DFT results

Compound, Symmetry, Method, Result
Ti10Sb7, P-31m, DFT (r2SCAN), mean atoms-in-molecules (AIM) charge on Ti 1.07 e; mean atoms-in-molecules (AIM) charge on Sb -1.53 e
MgTl2GeCl6, "R-3, #148", r²SCAN+rVV10 shifted to the HSE06 gap, direct absorption edge (α = 1 μm⁻¹) 4.37 eV; computed blueshift of the absorption onset from the bandgap 0.19 eV; direct absorption edge (α = 10 μm⁻¹) 4.49 eV; coefficient of direct absorption for 589 nm light 0.00 per μm; maximum theoretical PV efficiency for a 0.5-micrometer-thick absorber (direct absorption only) 0.0 %